compound; space group; case; functional; result
Rb₂₄Pb₇SnF₄₈; P1̄, no. 2; -; r²SCAN; magnetic moment 0.00 μB per atom
PrMg₂Ni₈Pd; R3̄m, no. 166; (101̄4) facet; r²SCAN; surface energy 1.78 J/m²